Computed values

1. acid hydrolysis of the P–F bond in [PH(O)₂–F]⁻ by H₃O⁺ in aqueous solution, 3 further explicit waters, etchant at 1 mol/L, associative path: LC-ωPBE-D3(BJ)/SMD//B3LYP-D4 (remark: this method missed its lab check; probably too high, as the hydronium must stay beside the bond) ΔG of the reactant complex vs. separated reactants (25 °C) 7.5 kJ mol⁻¹, ΔG_TS1 referenced to the separate reactants (P–O bond making and H transfer, T = 25 °C) 88.2 kJ mol⁻¹, relative free energy ΔG of the adduct IM1 at 25 °C (separated reactants taken as zero) 87.8 kJ mol⁻¹, Gibbs energy ΔG of the 2nd intermediate (addition complex) relative to the infinitely separated reactants at 25 °C 51.8 kJ mol⁻¹, Gibbs free energy of the third transition state (P–F cleavage with 2 H transfers) relative to the separated reactants at 25 °C 71.4 kJ mol⁻¹, ΔGPC relative to isolated reactants (T = 25 °C) -5.6 kJ mol⁻¹
2. aqueous cleavage of the Sn-O bond of Sn(OH)3-OIn(OH)2(H2O) (a cluster model of an oxide of In, Ga, Zn or Sn, such as IGZO or ITO) by acid hydrolysis with H3O⁺, 3 further explicit waters, etchant at 1 mol/L: LC-ωPBE-D3(BJ)/SMD//B3LYP-D4 (remark: this method missed its lab check; includes the metal's uptake of water; the metal may hold too few waters; forms with a further bridge, which can be much lower, were left out) ΔG of the reactant complex vs. separated reactants (25 °C) -104.9 kJ mol⁻¹, ΔGPC relative to isolated reactants (T = 25 °C) -72.3 kJ mol⁻¹
3. aqueous-phase reaction of F⁻ with GeH(SiH₃)F-H (SiGe cluster model) that breaks the Ge-H bond, 3 further explicit waters, etchant at 1 mol/L, associative path: r2SCAN-D4/SMD//B3LYP-D4 (remark: this method missed its lab check) ΔG of the reactant complex vs. separated reactants (25 °C) 31.6 kJ mol⁻¹, ΔG‡(TS1) relative to separated reactants (Ge–O formation + 2 H transfers, 25 °C) 48.5 kJ mol⁻¹, G_rel of the intermediate (adduct, 25 °C, separated reactants as reference) 31.3 kJ mol⁻¹, Gibbs energy of the second transition state relative to the separated reactants (Ge-F forms, Ge-H breaks and 2 H transfers, 25 °C) 119.2 kJ/mol, ΔGPC relative to isolated reactants (T = 25 °C) -11.5 kJ mol⁻¹
4. the aqueous cleavage of the Ga-O bond of Ga(OH)2(H2O)-OGa(OH)2(H2O) (a cluster model of Ga2O3) by HF2⁻, 3 further explicit waters, etchant at 1 mol/L, a path on which the metal first binds the new group: ωB97M-V/C-PCM//B3LYP-D4 (remark: this method missed its lab check; includes the metal's uptake of water; the metal may hold too few waters; forms with a further bridge, which can be much lower, were left out) ΔG of the reactant complex vs. separated reactants (25 °C) 4.3 kJ mol⁻¹, relative Gibbs energy of intermediate 1 (bond intact, new group other than H2O on the metal center, 25 °C, separated reactants = 0) -18.7 kJ mol⁻¹, Gibbs energy of the 2nd intermediate with respect to the infinitely separated reactants at 25 °C (bond retained, new group other than water coordinated to the metal) -57.5 kJ mol⁻¹, ΔGPC relative to isolated reactants (T = 25 °C) -33.0 kJ mol⁻¹
5. cleavage of the Si–O bond by aqueous OH⁻ in the Si(OSiH₃)₃-OSiH₃ cluster model of SiO₂, 3 further explicit waters, etchant at 1 mol/L, associative path: LC-ωPBE-D3(BJ)/SMD//B3LYP-D4 (remark: this method missed its lab check) ΔG of the reactant complex vs. separated reactants (25 °C) 45.1 kJ mol⁻¹, activation free energy from the separated reactants to the first transition state (Si–O bond formation) at 25 °C 62.9 kJ mol⁻¹, G_rel of the intermediate (adduct, 25 °C, separated reactants as reference) 9.2 kJ mol⁻¹, G_rel(TS2) at 25 °C (Si–O bond rupture, isolated reactants = 0) 37.2 kJ mol⁻¹, ΔGPC relative to isolated reactants (T = 25 °C) -6.4 kJ mol⁻¹
6. aqueous cleavage of the Si-H bond of Si(SiH3)(PH2)(OH)-H (a cluster model of silicon with phosphorus) by HF2⁻, 3 further explicit waters, etchant at 1 mol/L, associative path: r2SCAN-D4/SMD//B3LYP-D4 (remark: this method missed its lab check) ΔG of the reactant complex vs. separated reactants (25 °C) 14.8 kJ mol⁻¹, activation free energy from the separated reactants to the first transition state (Si–F bond formation) at 25 °C 49.7 kJ mol⁻¹, G_rel of the intermediate (adduct, 25 °C, separated reactants as reference) 33.8 kJ mol⁻¹, G_rel of the second TS (Si–H bond rupture with H transfer, 25 °C, zero at the isolated reactants) 38.9 kJ mol⁻¹, ΔGPC relative to isolated reactants (T = 25 °C) -81.9 kJ mol⁻¹
7. SiON wet-etch step in which OH⁻ cleaves the Si-N bond of the model cluster Si(OSiH₃)(NH₂)₂-NHSiH₃ in water, 3 further explicit waters, etchant at 1 mol/L, associative path: PBE0-D3(BJ)/SMD//B3LYP-D4 (remark: this method missed its lab check) ΔG of the reactant complex vs. separated reactants (25 °C) 24.8 kJ mol⁻¹, activation free energy from the separated reactants to the first transition state (Si–O bond formation) at 25 °C 57.8 kJ mol⁻¹, relative free energy ΔG of the adduct IM1 at 25 °C (separated reactants taken as zero) 18.0 kJ mol⁻¹, G_rel of the 2nd TS (H transfer, 25 °C, reference: reactants at infinite separation) 50.4 kJ mol⁻¹, Gibbs energy ΔG of the 2nd intermediate (addition complex) relative to the infinitely separated reactants at 25 °C 54.4 kJ mol⁻¹, ΔGPC relative to isolated reactants (T = 25 °C) -20.6 kJ mol⁻¹
8. acid attack by aqueous H₃O⁺ on the silicon nitride model cluster Si(NHSiH₃)₂(NH₂)-NHSiH₃ with hydrolysis of its Si–N bond, 3 further explicit waters, etchant at 1 mol/L, associative path: ωB97M-V/SMD//B3LYP-D4 (remark: this method missed its lab check) ΔG of the reactant complex vs. separated reactants (25 °C) -14.8 kJ mol⁻¹, relative free energy ΔG of the adduct IM1 at 25 °C (separated reactants taken as zero) 0.2 kJ mol⁻¹, Gibbs energy ΔG of the 2nd intermediate (addition complex) relative to the infinitely separated reactants at 25 °C 17.9 kJ mol⁻¹, ΔG‡ for H transfer via TS3 measured from the separated reactants at 25 °C 18.1 kJ mol⁻¹, Int3 adduct free energy vs. free reactants (25 °C) -24.2 kJ mol⁻¹, ΔG(isolated reactants → Si–N cleavage TS4) at 25 °C -17.7 kJ mol⁻¹
9. aqueous cleavage of the Sn-O bond of Sn(CH3)(OH)2-OSn(OH)2CH3 (a cluster model of a tin-oxo resist) by two HF, 3 further explicit waters, etchant at 1 mol/L, its parts already together, a path on which the metal first binds the new group: ωB97M-V/C-PCM//B3LYP-D4 (remark: this method missed its lab check; includes the metal's uptake of water; the metal may hold too few waters; forms with a further bridge, which can be much lower, were left out) ΔG of the reactant complex vs. separated reactants (25 °C) -23.6 kJ mol⁻¹, activation free energy from the separated reactants to the first transition state (Sn–F bond formation) at 25 °C 11.2 kJ mol⁻¹, relative Gibbs energy of intermediate 1 (bond intact, new group other than H2O on the metal center, 25 °C, separated reactants = 0) -12.9 kJ mol⁻¹, Gibbs energy of the 2nd intermediate with respect to the infinitely separated reactants at 25 °C (bond retained, new group other than water coordinated to the metal) -55.4 kJ mol⁻¹, relative Gibbs energy of IM3 (bond unbroken, new non-aqua ligand on the metal center, separated reactants = 0, 25 °C) -84.5 kJ mol⁻¹, relative Gibbs energy of TS4 (3 H transfers, 25 °C, separated reactants taken as zero) -38.5 kJ mol⁻¹
10. cleavage of the Ga–N bond by aqueous OH⁻ in the Ga(OH)₂(H₂O)-NH₂ cluster model of GaN, 3 further explicit waters, etchant at 1 mol/L, hydrolysis: ωB97M-V/C-PCM//B3LYP-D4 (remark: this method missed its lab check; includes the metal's uptake of water; the metal may hold too few waters) ΔG of the reactant complex vs. separated reactants (25 °C) -11.2 kJ mol⁻¹, transition-state Gibbs energy with respect to the separated reactants (Ga–N scission, 25 °C) -15.2 kJ mol⁻¹, ΔGPC relative to isolated reactants (T = 25 °C) -24.6 kJ mol⁻¹
11. Ti-O bond scission in Ti(OH)₃-OSi(OH)₃ (Ti silicate cluster model) by aqueous HF in the presence of H₃O⁺, 3 further explicit waters, etchant at 1 mol/L, its parts already together, a path on which the metal first binds the new group: ωB97M-V/C-PCM//B3LYP-D4 (remark: this method missed its lab check; includes the metal's uptake of water; the metal may hold too few waters; forms with a further bridge, which can be much lower, were left out) ΔG of the reactant complex vs. separated reactants (25 °C) -15.3 kJ mol⁻¹, relative Gibbs energy of intermediate 1 (bond intact, new group other than H2O on the metal center, 25 °C, separated reactants = 0) -59.6 kJ mol⁻¹, G_rel of the 2nd TS (H transfer, 25 °C, reference: reactants at infinite separation) -26.6 kJ mol⁻¹, Gibbs energy of the 2nd intermediate with respect to the infinitely separated reactants at 25 °C (bond retained, new group other than water coordinated to the metal) -31.9 kJ mol⁻¹, ΔG‡ for Ti-O bond cleavage via TS3 measured from the separated reactants at 25 °C -23.7 kJ mol⁻¹, ΔGPC relative to isolated reactants (T = 25 °C) -25.8 kJ mol⁻¹
12. aqueous cleavage of the Si-O bond of SiF3-OSi(CH3)3 (a cluster model of a silylated oxide or low-k film) by water, 3 further explicit waters, in pure water, associative path: LC-ωPBE-D3(BJ)/SMD//B3LYP-D4 (remark: this method missed its lab check) ΔG of the reactant complex vs. separated reactants (25 °C) 26.0 kJ mol⁻¹, Gibbs energy of the first transition state relative to the separated reactants (2 Si-O bonds form, 25 °C) 69.9 kJ/mol, relative free energy ΔG of the adduct IM1 at 25 °C (separated reactants taken as zero) 27.9 kJ mol⁻¹, ΔG‡ of the second TS (Si–O scission with H transfer, 25 °C) measured from the separated reactants 44.1 kJ mol⁻¹, Gibbs energy ΔG of the 2nd intermediate (addition complex) relative to the infinitely separated reactants at 25 °C 25.1 kJ mol⁻¹, ΔG‡ for H transfer via TS3 measured from the separated reactants at 25 °C 26.6 kJ mol⁻¹
13. rupture of the Si–N linkage upon HF₂⁻ attack on SiF₃–NHSiH₃ (a molecular model of silicon nitride) in aqueous media, no further explicit waters, etchant at 1 mol/L, associative path: r2SCAN-D4/SMD//B3LYP-D4 (remark: this method missed its lab check; with so few waters the separated reactants lie too high, so the etchant seems too reactive) ΔG of the reactant complex vs. separated reactants (25 °C) 6.3 kJ mol⁻¹, activation free energy from the separated reactants to the first transition state (Si–F bond formation) at 25 °C 11.7 kJ mol⁻¹, relative free energy ΔG of the adduct IM1 at 25 °C (separated reactants taken as zero) -34.5 kJ mol⁻¹, ΔG_TS2 (Si-F bond forming + H transfer, T = 25 °C, relative to the free reactants) -2.0 kJ mol⁻¹, Gibbs energy ΔG of the 2nd intermediate (addition complex) relative to the infinitely separated reactants at 25 °C -104.4 kJ mol⁻¹, ΔGPC relative to isolated reactants (T = 25 °C) -81.1 kJ mol⁻¹
14. cleavage of the Zr–O bond by aqueous OH⁻ in the ZrF₃-OZr(OH)₃ cluster model of ZrO₂, 3 further explicit waters, etchant at 1 mol/L, hydrolysis: LC-ωPBE-D3(BJ)/SMD//B3LYP-D4 (remark: this method missed its lab check; includes the metal's uptake of water; the metal may hold too few waters; forms with a further bridge, which can be much lower, were left out) ΔG of the reactant complex vs. separated reactants (25 °C) -127.8 kJ mol⁻¹, transition-state Gibbs energy with respect to the separated reactants (Zr–O scission, 25 °C) -68.1 kJ mol⁻¹, ΔGPC relative to isolated reactants (T = 25 °C) -113.3 kJ mol⁻¹
15. Si-Si bond cleavage in Si(OH)₃-SiH₂OH (a cluster model of silicon) by HF in aqueous solution, 3 further explicit waters, etchant at 1 mol/L, associative path: r2SCAN-D4/SMD//B3LYP-D4 (remark: this method missed its lab check) ΔG of the reactant complex vs. separated reactants (25 °C) 7.8 kJ mol⁻¹, ΔG_TS1 referenced to the separate reactants (Si–F bond making and H transfer, T = 25 °C) 45.3 kJ mol⁻¹, relative free energy ΔG of the adduct IM1 at 25 °C (separated reactants taken as zero) 23.4 kJ mol⁻¹, ΔG(TS2, Si–Si cleavage) vs. separated reactants at 25 °C 75.8 kJ mol⁻¹, Gibbs energy of the 2nd intermediate with respect to the infinitely separated reactants at 25 °C (bond ruptured, new group attached to the centre) 43.6 kJ mol⁻¹, free energy of the third transition state (2 hydrogen transfers) relative to the isolated reactants at 25 °C 43.3 kJ mol⁻¹
16. the aqueous cleavage of the Ge-Ge bond of Ge(GeH3)2F-GeH3 (a cluster model of germanium) by HF, 3 further explicit waters, etchant at 1 mol/L, direct path with no adduct: ωB97M-V/SMD//B3LYP-D4 (remark: this method missed its lab check) ΔG of the reactant complex vs. separated reactants (25 °C) 23.3 kJ mol⁻¹, Gibbs energy at 25 °C of the activated complex (forming Ge···F, breaking Ge···Ge, transfer of 4 H) minus that of the isolated reactants 145.7 kJ mol⁻¹, ΔGPC relative to isolated reactants (T = 25 °C) 11.0 kJ mol⁻¹
17. aqueous cleavage of the Si-Cl bond of Si(SiH3)3-Cl (a cluster model of silicon after a halogen's etch) by HO2⁻ (keeping its O-O bond), 3 further explicit waters, etchant at 1 mol/L, associative path: ωB97M-V/C-PCM//B3LYP-D4 (remark: this method missed its lab check) ΔG of the reactant complex vs. separated reactants (25 °C) 33.8 kJ mol⁻¹, G_rel of the intermediate (adduct, 25 °C, separated reactants as reference) -1.7 kJ mol⁻¹, ΔG‡ of the second TS (Si–Cl scission with H transfer, 25 °C) measured from the separated reactants 10.7 kJ mol⁻¹, ΔGPC relative to isolated reactants (T = 25 °C) -69.3 kJ mol⁻¹
18. wet-etch step in which HF in water breaks the Sn-O bond of the SnO₂ cluster model Sn(OH)₂F-OSn(OH)₃, 3 further explicit waters, etchant at 1 mol/L, a path on which the metal first binds the new group: LC-ωPBE-D3(BJ)/SMD//B3LYP-D4 (remark: this method missed its lab check; includes the metal's uptake of water; the metal may hold too few waters; forms with a further bridge, which can be much lower, were left out) ΔG of the reactant complex vs. separated reactants (25 °C) -84.2 kJ mol⁻¹, ΔG‡(TS1) relative to separated reactants (Sn–F formation + 2 H transfers, 25 °C) -65.9 kJ mol⁻¹, Gibbs free energy change from the separated reactants to the bond-intact intermediate bearing a new non-water ligand on the metal center at 25 °C -112.8 kJ mol⁻¹, ΔGPC relative to isolated reactants (T = 25 °C) -102.6 kJ mol⁻¹
19. aqueous-phase oxidation by H₂SO₅ of the Si-H bond in silicon modeled as a SiH(SiH₃)₂-H cluster, 3 further explicit waters, etchant at 1 mol/L, its parts already together, one-step oxidation: PBE0-D3(BJ)/SMD//B3LYP-D4 (remark: this method missed its lab check) ΔG of the reactant complex vs. separated reactants (25 °C) 33.0 kJ mol⁻¹, Gibbs energy of the transition state relative to the separated reactants (Si-O forms, H-O forms, Si-H breaks, O-O breaks and H transfer, 25 °C) 113.6 kJ/mol, ΔGPC relative to isolated reactants (T = 25 °C) -394.5 kJ mol⁻¹
20. aqueous-phase Br₂ oxidation of the SiH₂(SiH₃)-SiH₃ cluster model of Si at its Si-Si bond, 3 further explicit waters, etchant at 1 mol/L, one-step oxidation: LC-ωPBE-D3(BJ)/SMD//B3LYP-D4 (remark: this method missed its lab check) ΔG of the reactant complex vs. separated reactants (25 °C) 27.3 kJ mol⁻¹, Gibbs energy of the transition state relative to the separated reactants (Si-Br forms, Si-O forms, Si-Si breaks and Br-Br breaks, 25 °C) 98.6 kJ/mol, ΔGPC relative to isolated reactants (T = 25 °C) -280.4 kJ mol⁻¹
21. Sn–O bond scission in Sn(OH)₃-OSn(OH)₃, a molecular model of SnO₂, via acidic hydrolysis with H₃O⁺ in water, 3 further explicit waters, etchant at 1 mol/L, hydrolysis: ωB97M-V/SMD//B3LYP-D4 (remark: this method missed its lab check; includes the metal's uptake of water; the metal may hold too few waters; forms with a further bridge, which can be much lower, were left out) ΔG of the reactant complex vs. separated reactants (25 °C) -78.5 kJ mol⁻¹, transition-state Gibbs energy with respect to the separated reactants (Sn–O scission, 25 °C) -29.8 kJ mol⁻¹, ΔGPC relative to isolated reactants (T = 25 °C) -64.5 kJ mol⁻¹
22. the aqueous cleavage of the Ti-N bond of Ti(OH)3-NHTi(OH)3 (a cluster model of the oxidised surface of a nitride of Ti) by Cl⁻, 3 further explicit waters, etchant at 1 mol/L, a path on which the metal first binds the new group: PBE0-D3(BJ)/SMD//B3LYP-D4 (remark: this method missed its lab check; includes the metal's uptake of water; the metal may hold too few waters; forms with a further bridge, which can be much lower, were left out) ΔG of the reactant complex vs. separated reactants (25 °C) -17.9 kJ mol⁻¹, activation free energy from the separated reactants to the first transition state (Ti–Cl bond formation) at 25 °C 37.8 kJ mol⁻¹, relative Gibbs energy of intermediate 1 (bond intact, new group other than H2O on the metal center, 25 °C, separated reactants = 0) 27.3 kJ mol⁻¹, ΔG‡ of TS2 (2 H transfers) measured from the separated reactants at 25 °C 86.5 kJ mol⁻¹, Gibbs energy of the 2nd intermediate with respect to the infinitely separated reactants at 25 °C (bond retained, new group other than water coordinated to the metal) -15.0 kJ mol⁻¹, ΔG‡ for Ti-N bond cleavage via TS3 measured from the separated reactants at 25 °C 10.0 kJ mol⁻¹
23. water attack on cluster-modeled SiCN (Si(OH)₃-N(CH₃)₂) with Si-N bond rupture in aqueous solution, 3 further explicit waters, in pure water, associative path: ωB97M-V/C-PCM//B3LYP-D4 (remark: this method missed its lab check) ΔG of the reactant complex vs. separated reactants (25 °C) 5.0 kJ mol⁻¹, ΔG‡(TS1) relative to separated reactants (Si–O formation + 2 H transfers, 25 °C) 45.4 kJ mol⁻¹, G_rel of the intermediate (adduct, 25 °C, separated reactants as reference) -13.3 kJ mol⁻¹, ΔG‡ of the second TS (Si–N scission with H transfer, 25 °C) measured from the separated reactants -3.5 kJ mol⁻¹, ΔGPC relative to isolated reactants (T = 25 °C) -45.0 kJ mol⁻¹
24. Sn–O bond-breaking reaction of Sn(OH)₃-OSn(OH)₃ (SnO₂ cluster model) in water with NH₂OH as the O-nucleophile, 3 further explicit waters, etchant at 1 mol/L, a path on which the metal first binds the new group: PBE0-D3(BJ)/SMD//B3LYP-D4 (remark: this method missed its lab check; includes the metal's uptake of water; the metal may hold too few waters; forms with a further bridge, which can be much lower, were left out) ΔG of the reactant complex vs. separated reactants (25 °C) -73.3 kJ mol⁻¹, activation free energy from the separated reactants to the first transition state (Sn–O bond formation) at 25 °C -44.5 kJ mol⁻¹, relative Gibbs energy of intermediate 1 (bond intact, new group other than H2O on the metal center, 25 °C, separated reactants = 0) -53.8 kJ mol⁻¹, ΔG‡ of TS2 (2 H transfers) measured from the separated reactants at 25 °C -55.4 kJ mol⁻¹, Gibbs energy of the 2nd intermediate with respect to the infinitely separated reactants at 25 °C (bond retained, new group other than water coordinated to the metal) -84.0 kJ mol⁻¹, free energy of the third transition state (2 hydrogen transfers) relative to the isolated reactants at 25 °C -38.7 kJ mol⁻¹
25. wet-etch step in which HCl in water breaks the Al-N bond of the AlN cluster model Al(OH)₂(H₂O)-NHAl(OH)₂(H₂O), 3 further explicit waters, etchant at 1 mol/L, its parts already together, a path on which the metal first binds the new group: r2SCAN-D4/SMD//B3LYP-D4 (remark: this method missed its lab check; includes the metal's uptake of water; the metal may hold too few waters; forms with a further bridge, which can be much lower, were left out) ΔG of the reactant complex vs. separated reactants (25 °C) -37.4 kJ mol⁻¹, activation free energy from the separated reactants to the first transition state (Al–Cl bond formation) at 25 °C -12.3 kJ mol⁻¹, Gibbs free energy change from the separated reactants to the bond-intact intermediate bearing a new non-water ligand on the metal center at 25 °C -17.5 kJ mol⁻¹, G_rel(TS2) at 25 °C (Al–N bond rupture, isolated reactants = 0) 18.2 kJ mol⁻¹, ΔGPC relative to isolated reactants (T = 25 °C) -63.6 kJ mol⁻¹
26. the aqueous cleavage of the Si-O bond of Si(OH)3-OSn(OH)3 (a cluster model of a silicate of Sn) by HF, 3 further explicit waters, etchant at 1 mol/L, associative path: LC-ωPBE-D3(BJ)/SMD//B3LYP-D4 (remark: this method missed its lab check; includes the metal's uptake of water; the metal may hold too few waters; forms with a further bridge, which can be much lower, were left out) ΔG of the reactant complex vs. separated reactants (25 °C) -40.7 kJ mol⁻¹, activation free energy from the separated reactants to the first transition state (Si–F bond formation) at 25 °C 23.1 kJ mol⁻¹, G_rel of the intermediate (adduct, 25 °C, separated reactants as reference) -31.8 kJ mol⁻¹, G_rel(TS2) at 25 °C (Si–O bond rupture, isolated reactants = 0) -11.1 kJ mol⁻¹, ΔGPC relative to isolated reactants (T = 25 °C) -27.4 kJ mol⁻¹
27. the aqueous cleavage of the Ge-Ge bond of GeH(GeH3)(SiH3)-GeH3 (a cluster model of SiGe) by water, 3 further explicit waters, in pure water, direct path with no adduct: ωB97M-V/C-PCM//B3LYP-D4 (remark: this method missed its lab check) ΔG of the reactant complex vs. separated reactants (25 °C) 32.8 kJ mol⁻¹, Gibbs energy of the first transition state relative to the separated reactants (2 Ge-O bonds form and Ge-Ge breaks, 25 °C) 195.8 kJ/mol, intermediate free energy referenced to the free reactants (bond broken, entering group bonded to the centre, 25 °C) 176.0 kJ mol⁻¹, ΔGPC relative to isolated reactants (T = 25 °C) 57.3 kJ mol⁻¹
28. Si–O bond-breaking reaction with two HF in aqueous etching of SiO₂, modeled by the Si(OH)F₂-OSiH₃ cluster, 3 further explicit waters, etchant at 1 mol/L, its parts already together, associative path: LC-ωPBE-D3(BJ)/SMD//B3LYP-D4 (remark: this method missed its lab check) ΔG of the reactant complex vs. separated reactants (25 °C) 30.3 kJ mol⁻¹, activation free energy from the separated reactants to the first transition state (Si–F bond formation) at 25 °C 39.6 kJ mol⁻¹, relative free energy ΔG of the adduct IM1 at 25 °C (separated reactants taken as zero) 19.4 kJ mol⁻¹, ΔG‡ of TS2 (2 H transfers) measured from the separated reactants at 25 °C 31.9 kJ mol⁻¹, Gibbs energy ΔG of the 2nd intermediate (addition complex) relative to the infinitely separated reactants at 25 °C 32.9 kJ mol⁻¹, Gibbs energy of the fourth transition state relative to the separated reactants (Si-F forms and H transfer, 25 °C) 33.1 kJ/mol
29. HF-assisted hydrolysis of the Si–O bond in Si(CH₃)(OH)₂-OSiH₃ (a low-k organosilicate cluster model) in aqueous solution, 3 further explicit waters, etchant at 1 mol/L, direct path with no adduct: PBE0-D3(BJ)/SMD//B3LYP-D4 (remark: this method missed its lab check) ΔG of the reactant complex vs. separated reactants (25 °C) 14.0 kJ mol⁻¹, Gibbs free energy of the transition state (Si–O formation, Si–O cleavage and 5 H transfers) relative to the separated reactants at 25 °C 92.9 kJ mol⁻¹, ΔGPC relative to isolated reactants (T = 25 °C) 35.6 kJ mol⁻¹
30. breaking of the Si-O bond in a cluster model of SiO₂, Si(OSiH₃)₂(OCH₃)-OSiH₃, on reaction with F⁻ in the aqueous phase, 3 further explicit waters, etchant at 1 mol/L, associative path: PBE0-D3(BJ)/SMD//B3LYP-D4 (remark: this method missed its lab check) ΔG of the reactant complex vs. separated reactants (25 °C) 39.7 kJ mol⁻¹, G_rel of the intermediate (adduct, 25 °C, separated reactants as reference) 32.6 kJ mol⁻¹, G_rel(TS2) at 25 °C (Si–O bond rupture, isolated reactants = 0) 88.2 kJ mol⁻¹, ΔGPC relative to isolated reactants (T = 25 °C) 36.3 kJ mol⁻¹
31. aqueous Si-C bond breaking with water as the reactant (Si(OH)₃-CH₂SiH₃ cluster for SiC or SiCO), 4 further explicit waters, in pure water, associative path: PBE0-D3(BJ)/SMD//B3LYP-D4 (remark: this method missed its lab check) ΔG of the reactant complex vs. separated reactants (25 °C) 10.6 kJ mol⁻¹, ΔG‡(TS1) relative to separated reactants (Si–O formation + 2 H transfers, 25 °C) 94.5 kJ mol⁻¹, G_rel of the intermediate (adduct, 25 °C, separated reactants as reference) 96.4 kJ mol⁻¹, G(TS2) − ΣG(isolated reactants) for Si–C bond breaking with H transfer at 25 °C 171.9 kJ mol⁻¹, ΔGPC relative to isolated reactants (T = 25 °C) -61.1 kJ mol⁻¹
32. aqueous cleavage of the Si-Si bond of Si(SiH3)(PH2)(OH)-SiH3 (a cluster model of silicon with phosphorus) by water, 3 further explicit waters, in pure water, associative path: DLPNO-CCSD(T)/CBS//B3LYP-D4 plus ωB97M-V/SMD solvation (remark: this method missed its lab check) ΔG of the reactant complex vs. separated reactants (25 °C) 17.2 kJ mol⁻¹, G_rel of the intermediate (adduct, 25 °C, separated reactants as reference) 109.0 kJ mol⁻¹, Gibbs free energy of TS2 (Si–Si cleavage with 2 H transfers) relative to the separated reactants at 25 °C 122.5 kJ mol⁻¹, ΔGPC relative to isolated reactants (T = 25 °C) -71.8 kJ mol⁻¹